WC run on CaSnSe₂Te, free-standing 2D crystal, fixed PbSnSe₂Te cell (remark: doubtful) finished: WF = 5.13 eV
r²SCAN+rVV10 run on ordered In₀.₅Ga₀.₅Se in R3m finished: computed lowest direct bandgap = 0.833 eV